Calculated properties

With HSE06 hybrid DFT, we obtain for a neutral nickel-on-chromium antisite defect (NiCr) in CrNiP (space group P-62m, No. 189) (27-site supercell, all Δμ = 0 relative to the elemental phases) (remark: doubtful: it includes the strain energy of another functional's geometry) a defect formation energy of 0.23 eV.